Computed values

* P2Te2O9 (space group Cc), electrons: HSE06 + spin-orbit coupling (remark: The electrons are so heavy that they may hop rather than move in bands, which the calculation assumes) Seebeck coefficient at 900 K and a carrier concentration of 1e+18 cm⁻³ -780 μV/K, Seebeck coefficient at 900 K and a carrier concentration of 1e+19 cm⁻³ -582 μV/K, Seebeck coefficient at 900 K and a carrier concentration of 1e+20 cm⁻³ -383 μV/K, Seebeck coefficient at 900 K and a carrier concentration of 1e+21 cm⁻³ -182 μV/K
* CaTiWO₆ (space group P3̄1c), positive charge carriers (holes): r2SCAN + spin-orbit coupling maximum PF/τ at room temperature 19 ×10¹⁰ W/(m K² s), maximum PF/τ at 600 K 26 ×10¹⁰ W/(m K² s), maximum PF/τ at 900 K 28 ×10¹⁰ W/(m K² s)